DFT results

- Ta2C (space group Cmce): DFT-r2SCAN bulk modulus 269 GPa
- monoclinic TiTa3Si2 (space group P21/m): DFT-r2SCAN bulk modulus 197 GPa
- hexagonal Zr3Ti2ZnSb3 (space group P63/mcm): r2SCAN+rVV10 bulk modulus 126 GPa
- Sr2AgTcO6 (space group P21/c): DFT-r2SCAN bulk modulus 101 GPa